DFT results

Within PBEsol, the (101̄0) face of ordered Ta₀.₅Nb₀.₅C in R3̄m, no. 166 (thickness t = 5.4 Å) is found to have a surface formation energy of 3.60 J/m².
The (0001) face of MgSiO₃ ilmenite (thickness t = 9.1 Å) was studied in PBEsol (remark: doubtful: it includes the strain energy of another functional's geometry), where its surface formation energy equals 1.03 J/m².
Within PW91, a neutral single vacancy in C in Fd3̄m, no. 227 (54-atom cell, chemical potentials of the pure elements) (remark: doubtful: it includes the strain energy of another functional's geometry) is found to have an E_f of 6.03 eV. In experiments on C (graphite, P63/mmc), the vacancy formation energy is 7 eV (experimental estimate).
Within PW91, the (010) face of Te₂GeO₆ in P2₁/c, no. 14 (thickness t = 13.8 Å) is found to have a calculated Eg^dir of 2.564 eV.
The (11-20) surface of 2H-SiC in P63mc (7.7 Å film, hydrogen-capped) was studied in PBEsol, where its surface energy referenced to the bulk and molecular H₂ equals 0.015 J/m².
Within PET-OMat-S (machine-learned potential), the (110) face of niobium arsenide (NbAs) in I4₁md, no. 109 (thickness t = 4.9 Å) is found to have a surface formation energy of 1.49 J/m².
As substituting for Te (site 1 of 6) in Bi₃SbTe₆ in Cm, no. 8 (1 out of 18) was studied in PBE+D3(BJ), where its ΔE_sub equals 0.87 eV.
A neutral Sc vacancy defect in scandium titanium nitride (ScTiN₂) in R3̄m, no. 166 (28-atom cell, chemical potentials of the pure elements) was studied in MACE-MPA-0 (machine-learned potential), where its E_f equals 4.05 eV.